low-density non-crystalline InGaZnO4 (mass density 5.53 g/cm³), Ga atom (bonded to 4 O; 2.82 Å from the defect) at an O vacancy holding one H (charge -1; as H on metal; the missing O was bonded to 1 In, 1 Ga and 1 Zn; nearest metals Zn at 1.8 Å, In at 2.4 Å, Ga at 2.8 Å, In at 2.9 Å and Zn at 3.0 Å) by LAK on r²SCAN geometries (remark: such values missed their lab check; a learned potential made the glass; metals trap two of the electrons, and in HSE06 such forms are almost never as stable as charge +1; includes a lasting rearrangement of the glass) -> quadrupole coupling C_Q of ⁷¹Ga 24.5 MHz